Calculated properties

## Cd2Zn3S3Se2 (R3m)
PET-MAD-S 1.6 (machine-learned potential) results
elastic stiffness c44: 18.96 GPa
Poisson's ratio from the Hill-averaged bulk and shear moduli: 0.333
v$_L$ (polycrystal): 4.324 km/s
transverse wave speed c$_T$ in a polycrystalline solid: 2.162 km/s
θ$_D$ from the mean sound velocity: 253.8 K

## Mg2Cd2ZnS5 (I-4m2)
PET-MAD-S 1.6 (machine-learned potential) results
elastic stiffness c44: 29.01 GPa
Poisson's ratio from the Hill-averaged bulk and shear moduli: 0.352
v$_L$ (polycrystal): 4.976 km/s
transverse wave speed c$_T$ in a polycrystalline solid: 2.380 km/s
θ$_D$ from the mean sound velocity: 280.0 K

## Y$_2$Zn$_2$Te (P$\bar{6}$m2)
PET-OMat-S (machine-learned potential) results
elastic stiffness c44: 41.44 GPa
Poisson's ratio from the Hill-averaged bulk and shear moduli: 0.257
v$_L$ (polycrystal): 4.245 km/s
transverse wave speed c$_T$ in a polycrystalline solid: 2.428 km/s
θ$_D$ from the mean sound velocity: 276.1 K

## BaCuInSn (R3m)
PET-OMat-S (machine-learned potential) results
elastic stiffness c44: 22.72 GPa
Poisson's ratio from the Hill-averaged bulk and shear moduli: 0.284
v$_L$ (polycrystal): 3.215 km/s
transverse wave speed c$_T$ in a polycrystalline solid: 1.767 km/s
θ$_D$ from the mean sound velocity: 189.4 K

## Nb$_3$CoAl$_3$Ge$_2$ (P$\bar{6}$2m)
MACE-MPA-0 (machine-learned potential) results
elastic stiffness c44: 102.9 GPa
Poisson's ratio from the Hill-averaged bulk and shear moduli: 0.352
v$_L$ (polycrystal): 6.465 km/s
transverse wave speed c$_T$ in a polycrystalline solid: 3.093 km/s
θ$_D$ from the mean sound velocity: 416.7 K

## PNSe (P32)
SevenNet-l3i5 (machine-learned potential) results
elastic stiffness c44: 18.31 GPa
Poisson's ratio from the Hill-averaged bulk and shear moduli: 0.293
v$_L$ (polycrystal): 4.062 km/s
transverse wave speed c$_T$ in a polycrystalline solid: 2.199 km/s
θ$_D$ from the mean sound velocity: 273.1 K

## RbBa$_2$SbO (P4/mmm)
PBEsol results
elastic stiffness c44: 20.21 GPa
Poisson's ratio from the Hill-averaged bulk and shear moduli: 0.238
v$_L$ (polycrystal): 3.664 km/s
transverse wave speed c$_T$ in a polycrystalline solid: 2.149 km/s
θ$_D$ from the mean sound velocity: 226.1 K

## Al$_4$PAs$_3$ (R3m)
PET-OMAD-S (machine-learned potential) results
elastic stiffness c44: 32.46 GPa
Poisson's ratio from the Hill-averaged bulk and shear moduli: 0.277
H$_V$ (empirical estimate): 5.621 GPa
v$_L$ (polycrystal): 5.962 km/s
transverse wave speed c$_T$ in a polycrystalline solid: 3.313 km/s
θ$_D$ from the mean sound velocity: 390.5 K

## Sn$_3$Si$_2$ (R3m)
PET-OMAD-S (machine-learned potential) results
elastic stiffness c44: 21.26 GPa
highest phonon frequency at q = 0 for the cell used in the calculation: 429.8 cm-1
Poisson's ratio from the Hill-averaged bulk and shear moduli: 0.301
H$_V$ (empirical estimate): 3.670 GPa
v$_L$ (polycrystal): 4.203 km/s
transverse wave speed c$_T$ in a polycrystalline solid: 2.243 km/s

## Ir$_3$ZnGa$_2$ (P4/mmm)
PET-OMat-S (machine-learned potential) results
elastic stiffness c44: 84.85 GPa
Poisson's ratio from the Hill-averaged bulk and shear moduli: 0.315
v$_L$ (polycrystal): 4.623 km/s
transverse wave speed c$_T$ in a polycrystalline solid: 2.402 km/s
θ$_D$ from the mean sound velocity: 330.9 K

## Ti$_4$GeC$_2$P (P$\bar{6}$m2)
PBEsol results
elastic stiffness c44: 153.2 GPa
Poisson's ratio from the Hill-averaged bulk and shear moduli: 0.217
v$_L$ (polycrystal): 8.144 km/s
transverse wave speed c$_T$ in a polycrystalline solid: 4.894 km/s
θ$_D$ from the mean sound velocity: 691.8 K

## Cd5HgZn2S8 (P3m1)
PET-OMAD-S (machine-learned potential) results
elastic stiffness c44: 16.25 GPa
Poisson's ratio from the Hill-averaged bulk and shear moduli: 0.365
v$_L$ (polycrystal): 4.133 km/s
transverse wave speed c$_T$ in a polycrystalline solid: 1.907 km/s
θ$_D$ from the mean sound velocity: 223.6 K

## BaSrCuAg (F$\bar{4}$3m)
HSE06 results
elastic stiffness c44: 12.32 GPa
Poisson's ratio from the Hill-averaged bulk and shear moduli: 0.269
v$_L$ (polycrystal): 2.813 km/s
transverse wave speed c$_T$ in a polycrystalline solid: 1.581 km/s
θ$_D$ from the mean sound velocity: 165.6 K

## BaSrCa$_2$Sb$_2$O (I4mm)
SevenNet-0 (machine-learned potential) results
elastic stiffness c44: 16.43 GPa
Poisson's ratio from the Hill-averaged bulk and shear moduli: 0.295
v$_L$ (polycrystal): 3.606 km/s
transverse wave speed c$_T$ in a polycrystalline solid: 1.944 km/s
θ$_D$ from the mean sound velocity: 208.2 K

## MgYAu$_2$ (Fm$\bar{3}$m)
LDA results
elastic stiffness c44: 19.69 GPa
Poisson's ratio from the Hill-averaged bulk and shear moduli: 0.408
v$_L$ (polycrystal): 3.489 km/s
transverse wave speed c$_T$ in a polycrystalline solid: 1.377 km/s
θ$_D$ from the mean sound velocity: 172.8 K

## ZrMo$_2$N (P4/nmm)
PET-OMAD-S (machine-learned potential) results
elastic stiffness c44: 92.79 GPa
Poisson's ratio from the Hill-averaged bulk and shear moduli: 0.294
v$_L$ (polycrystal): 6.698 km/s
transverse wave speed c$_T$ in a polycrystalline solid: 3.617 km/s
θ$_D$ from the mean sound velocity: 502.5 K

## Ag2ZnSiTe4 (I-42m)
PBEsol results
elastic stiffness c44: 23.11 GPa
Poisson's ratio from the Hill-averaged bulk and shear moduli: 0.351
v$_L$ (polycrystal): 3.516 km/s
transverse wave speed c$_T$ in a polycrystalline solid: 1.683 km/s
θ$_D$ from the mean sound velocity: 183.3 K

## WRu$_2$Co (P4/mmm)
PET-OMat-S (machine-learned potential) results
elastic stiffness c44: 203.2 GPa
Poisson's ratio from the Hill-averaged bulk and shear moduli: 0.271
v$_L$ (polycrystal): 5.907 km/s
transverse wave speed c$_T$ in a polycrystalline solid: 3.313 km/s
θ$_D$ from the mean sound velocity: 461.2 K

## HfPt$_4$ (I4/m)
SevenNet-l3i5 (machine-learned potential) results
elastic stiffness c44: 85.00 GPa
Poisson's ratio from the Hill-averaged bulk and shear moduli: 0.359
v$_L$ (polycrystal): 3.955 km/s
transverse wave speed c$_T$ in a polycrystalline solid: 1.853 km/s
θ$_D$ from the mean sound velocity: 244.8 K

## CsKPdH$_2$ (I4mm)
PET-MAD-S 1.6 (machine-learned potential) results
elastic stiffness c44: 3.75 GPa
Poisson's ratio from the Hill-averaged bulk and shear moduli: 0.299
v$_L$ (polycrystal): 2.557 km/s
transverse wave speed c$_T$ in a polycrystalline solid: 1.369 km/s
θ$_D$ from the mean sound velocity: 158.1 K

## Ta$_2$VMo (Fm$\bar{3}$m)
BLYP results
elastic stiffness c44: 39.12 GPa
Poisson's ratio from the Hill-averaged bulk and shear moduli: 0.386
v$_L$ (polycrystal): 4.625 km/s
transverse wave speed c$_T$ in a polycrystalline solid: 1.995 km/s
θ$_D$ from the mean sound velocity: 261.0 K

## ZrNbMoRu (F$\bar{4}$3m)
PBEsol results
elastic stiffness c44: 67.91 GPa
isotropically averaged Drude plasma energy: 5.665 eV
ρ$_{0λ}$ averaged over transport directions: 8.195 10⁻¹⁶ Ω m²
Poisson's ratio from the Hill-averaged bulk and shear moduli: 0.318
v$_L$ (polycrystal): 5.865 km/s
transverse wave speed c$_T$ in a polycrystalline solid: 3.030 km/s

## Pt$_3$Au$_2$ (P$\bar{3}$m1)
EAM (force field) results
elastic stiffness c44: 26.51 GPa
Poisson's ratio from the Hill-averaged bulk and shear moduli: 0.420
v$_L$ (polycrystal): 3.503 km/s
transverse wave speed c$_T$ in a polycrystalline solid: 1.299 km/s
θ$_D$ from the mean sound velocity: 174.7 K

## KAlS$_2$ (I$\bar{4}$m2)
PET-MAD-S 1.6 (machine-learned potential) results
elastic stiffness c44: 21.54 GPa
Poisson's ratio from the Hill-averaged bulk and shear moduli: 0.258
v$_L$ (polycrystal): 5.664 km/s
transverse wave speed c$_T$ in a polycrystalline solid: 3.236 km/s
θ$_D$ from the mean sound velocity: 378.5 K